First-principles data

reaction of HF(aq) with the low-k SiOCH model cluster Si(CH₃)₃-CH₃ that cleaves the Si–C bond, 3 further explicit waters, etchant at 1 mol/L, direct path with no adduct / PBE0-D3(BJ)/SMD//B3LYP-D4 (remark: this method missed its lab check; the change with temperature is unreliable) / log10 of the pseudo-first-order Eyring rate constant per bond in s⁻¹ at 80 °C and 1 mol/L etchant -12.0
aqueous Si(OH)₃-OSiF₃ + F⁻ reaction (Si–O cleavage, SiO₂ cluster model), 3 further explicit waters, etchant at 1 mol/L, associative path / r2SCAN-D4/SMD//B3LYP-D4 (remark: this method missed its lab check; the change with temperature is unreliable) / log10 of the pseudo-first-order Eyring rate constant per bond in s⁻¹ at 80 °C and 1 mol/L etchant 8.2
the aqueous cleavage of the Si-Si bond of Si(GeH3)2(OH)-SiH3 (a cluster model of SiGe) by OH⁻, 3 further explicit waters, etchant at 1 mol/L, associative path / ωB97M-V/C-PCM//B3LYP-D4 (remark: this method missed its lab check; the change with temperature is unreliable) / log10 of the pseudo-first-order Eyring rate constant per bond in s⁻¹ at 80 °C and 1 mol/L etchant 5.6
aqueous cleavage of the Si-Cl bond of Si(OSiH3)(OH)2-Cl (a cluster model of SiO2 with leftover Cl) by water, 3 further explicit waters, in pure water, direct path with no adduct / r2SCAN-D4/SMD//B3LYP-D4 (remark: this method missed its lab check; the change with temperature is unreliable) / log₁₀(k_TST/s⁻¹) per bond (pure H₂O, 80 °C) 5.8 / log₁₀(k_TST/s⁻¹) per bond (pure H₂O, 160 °C) 5.7
the aqueous cleavage of the Si-O bond of Si(CH=CH2)(OH)2-OSiH3 (a cluster model of a low-k film or a silane's monolayer) by HF, 3 further explicit waters, etchant at 1 mol/L, associative path / ωB97M-V/C-PCM//B3LYP-D4 (remark: this method missed its lab check; the change with temperature is unreliable) / log10 of the pseudo-first-order Eyring rate constant per bond in s⁻¹ at 80 °C and 1 mol/L etchant 1.3
aqueous cleavage of the Si-O bond of Si(OSiH3)2(SiH3)-OSiH3 (a cluster model of silicon's native oxide) by HF with H3O⁺, 3 further explicit waters, etchant at 1 mol/L, its parts already together, associative path / LC-ωPBE-D3(BJ)/SMD//B3LYP-D4 (remark: this method missed its lab check; the change with temperature is unreliable) / lg(k/s⁻¹) per bond from Eyring theory at 80 °C and c(preassociated etchant) = 1 mol/L 1.6
Si-N bond scission by aqueous NH₃ in Si(OH)₃-NHSiH₃ (a model cluster for Si3N4), 3 further explicit waters, etchant at 1 mol/L, associative path / PBE0-D3(BJ)/SMD//B3LYP-D4 (remark: this method missed its lab check; the change with temperature is unreliable; ωB97M-V's Si-N barriers are far below those from measured etch rates) / log10 of the pseudo-first-order Eyring rate constant per bond in s⁻¹ at 80 °C and 1 mol/L etchant -2.1
the aqueous cleavage of the Si-O bond of Si(OSiH3)(OH)2-OSiH3 (a cluster model of SiO2) by OH⁻, 3 further explicit waters, etchant at 1 mol/L, associative path / r2SCAN-D4/SMD//B3LYP-D4 (remark: this method missed its lab check; the change with temperature is unreliable) / log10 of the pseudo-first-order Eyring rate constant per bond in s⁻¹ at 80 °C and 1 mol/L etchant 4.6
the aqueous oxidation of the Si-H bond of Si(GeH3)3-H (a cluster model of SiGe) by H2O2, 3 further explicit waters, etchant at 1 mol/L, multistep oxidation / PBE0-D3(BJ)/SMD//B3LYP-D4 (remark: this method missed its lab check; the change with temperature is unreliable) / log10 of the pseudo-first-order Eyring rate constant per bond in s⁻¹ at 80 °C and 1 mol/L etchant -8.3
cleavage of the Si–Si bond in the Si cluster model Si(SiH₃)(OH)F-SiH₃ by aqueous OH⁻, 3 further explicit waters, etchant at 1 mol/L, associative path / ωB97M-V/C-PCM//B3LYP-D4 (remark: this method missed its lab check; the change with temperature is unreliable) / log10 of the pseudo-first-order Eyring rate constant per bond in s⁻¹ at 80 °C and 1 mol/L etchant 7.1
the aqueous cleavage of the Si-O bond of Si(OH)2-O in the ring Si(OH)2O(SiH2O)3 (a cluster model of SiO2) by HF, 3 further explicit waters, etchant at 1 mol/L, associative path / ωB97M-V/C-PCM//B3LYP-D4 (remark: this method missed its lab check; the change with temperature is unreliable) / log10 of the pseudo-first-order Eyring rate constant per bond in s⁻¹ at 80 °C and 1 mol/L etchant 1.7
aqueous cleavage of the Si-O bond of SiF3-OSO2OH (a cluster model of SiO2 in sulfuric acid) by HF2⁻, 3 further explicit waters, etchant at 1 mol/L, associative path / r2SCAN-D4/SMD//B3LYP-D4 (remark: this method missed its lab check; the change with temperature is unreliable) / log10 of the pseudo-first-order Eyring rate constant per bond in s⁻¹ at 80 °C and 1 mol/L etchant 9.9
aqueous cleavage of the Si-O bond of Si(OH)3-OSO2OH (a cluster model of SiO2 in sulfuric acid) by water (helped by H3PO4), 3 further explicit waters, etchant at 1 mol/L, associative path / PBE0-D3(BJ)/SMD//B3LYP-D4 (remark: this method missed its lab check; the change with temperature is unreliable) / log10 of the pseudo-first-order Eyring rate constant per bond in s⁻¹ at 80 °C and 1 mol/L etchant 5.9 / log10 of the pseudo-first-order Eyring rate constant per bond in s⁻¹ at 160 °C and 1 mol/L etchant 7.2
cleavage of the Si–Si bond in the Si cluster model Si(SiH₃)F₂-SiH₃ by aqueous OH⁻, 3 further explicit waters, etchant at 1 mol/L, associative path / ωB97M-V/C-PCM//B3LYP-D4 (remark: this method missed its lab check; the change with temperature is unreliable) / log10 of the pseudo-first-order Eyring rate constant per bond in s⁻¹ at 80 °C and 1 mol/L etchant 6.6
F⁻-mediated hydrolysis of the Ge–Si linkage in the SiGe model compound Ge(SiH₃)(OH)₂-SiH₃ under aqueous conditions, 3 further explicit waters, etchant at 1 mol/L, associative path / ωB97M-V/C-PCM//B3LYP-D4 (remark: this method missed its lab check; the change with temperature is unreliable; ωB97M-V's barriers for Ge and SiGe are far above those from measured etch rates) / log10 of the pseudo-first-order Eyring rate constant per bond in s⁻¹ at 80 °C and 1 mol/L etchant -6.8
rupture of the Zr–N bond of Zr(OH)₃-NHZr(OH)₃ (a molecular model of the oxidised surface of zirconium nitride) by the HF₂⁻ anion in water, 3 further explicit waters, etchant at 1 mol/L, a path on which the metal first binds the new group / r2SCAN-D4/SMD//B3LYP-D4 (remark: this method missed its lab check; the change with temperature is unreliable; rough, as its top isn't a saddle; the metal has fewer neighbors than in many solids, so may react far more easily than its film; the metal may hold too few waters; ωB97M-V's barriers on metals are below measured ones; forms with a further bridge, which can be much lower, were left out) / log10 of the pseudo-first-order Eyring rate constant per bond in s⁻¹ at 80 °C and 1 mol/L etchant 3.8